Crystal; Space group; Functional; Bulk modulus [GPa]
intermetallic PtAl3InGa; I212121, #24; r2SCAN; 96
Zr4Ir4Fe3Co; P2/m; MACE-MPA-0 (machine-learned potential); 188
MgCu2SiS2TeSe; Cm; optPBE-vdW; 58
ordered Hg0.4Zn0.6Se0.4Te0.6; R3m, #160; Stillinger-Weber (force field); 53
TaPt; Pmma; PBEsol; 271
ordered Ba0.75Sr0.25Se0.75Te0.25; Immm, #71; r2SCAN; 37
nickel tin antimonide (Ni15Sn4Sb); P4/mmm, #123; PET-OMat-S (machine-learned potential); 164
wolframite-type magnesium molybdate; P2/c, #13; MACE-MPA-0 (machine-learned potential); 124
Co6PdPtNi; Cm; EAM (force field); 186
ordered Al0.5Ga0.5Se; Cm, #8; HSE06+D3(BJ); 36
intermetallic ScTa6Nb2; Immm, #71; PET-OMAD-S (machine-learned potential); 142
AgAl3As2Se2; P-4m2, #115; PET-MAD-S 1.6 (machine-learned potential); 61
ordered Hg0.5Zn0.5S0.25Te0.75; Cm, #8; SevenNet-l3i5 (machine-learned potential); 39
ordered B2CSe0.25S0.75; C2, #5; MACE-MPA-0 (machine-learned potential); 199
iron cobalt germanide (FeCo2Ge2); Pmma, #51; PBEsol; 188
Nb8B3C; C2/m, #12; MACE-MPA-0 (machine-learned potential); 217
intermetallic Ca2YGa6; P6/mmm, #191; PBEsol; 49
ordered Cs1.5K0.5AgSb; Pm, #6; HSE06; 15
yttrium gold selenide (Y6AuSe5); C2/m, #12; PBEsol; 81
SrGeN2; P21/c, #14; PBEsol; 96
A15 W3Si; Pm-3n; PET-OMat-S (machine-learned potential); 280
intermetallic BaCa6; R-3, #148; PET-MAD-S 1.6 (machine-learned potential); 17
Cu2SiS3; Imm2; PET-OMat-S+D3(BJ) (machine-learned potential); 92
ordered In0.25Al0.75As0.75P0.25; Pm, #6; r2SCAN; 75
Zn2TeSe; P4mm; rVV10; 26
intermetallic Ni8Au; I4/mmm, #139; PBEsol; 221
rubidium silver oxide (RbAgO2); Pmmm, #47; SevenNet-l3i5 (machine-learned potential); 39
Sr2Sc2Bi2S; I4/mmm; PBEsol; 49
RbK2TeH; P4/mmm, #123; PET-OMat-S (machine-learned potential); 14
Y2TeSe2; C2/m, #12; PET-MAD-S 1.6 (machine-learned potential); 39
intermetallic Ru5Ni3; P3m1, #156; r2SCAN; 282
CoAg3Cu2; P3m1; EAM (force field); 122